Simulation summary

At the PBE+U level, Na2V2O5F2 (C2/c) shows a unit cell dimension a of 14.84 Å, a unit-cell edge length b of 8.716 Å, a c of 6.452 Å and a cell angle beta (conventional cell) of 97.80 deg.
At the GW (G₀W₀@PBE) level, potassium chlorostannate (Fm-3m) (-1.2% uniaxial strain parallel to [110]) shows a calculated energy band gap of 4.6 eV.
At the GGA-PBEsol level, a sheet of WMoTe4 shows an ionization potential of 4.8 eV.
According to GGA-PBE, discandium trisulfide (C2/m) (-1% uniaxial strain parallel to [010]) has a strain energy of 0.752 meV per atom and an axial stress under uniaxial loading (tensile positive) of -1.035 GPa.